Computed values

amorphous SiO2 with 4.1 OH per nm², reaction O-[C3H9Si]* + Ru(dmpd)2 → O-Ru(dmpd)* + [C3H9Si]dmpd (Ru(dmpd)2 = bis(2,4-dimethylpentadienyl)ruthenium) at a full inhibitor layer of (dimethylamino)trimethylsilane (bound by SiMe3(NMe2) + H* → SiC3H9* + C2H7N; 2.8 per nm²), less one molecule per cell,, 1.45 nm² cell, gas at 10 Pa by transition-state theory on rev-vdW-DF2//r2SCAN+rVV10 (remark: not checked against measurements; from a constrained structure, not a true saddle; one patch of a glass that a learned potential made; the slab has a lower form; with estimated vibrations) => log10 of the forward rate constant from the adsorbed state (s⁻¹) at 250 °C -14.2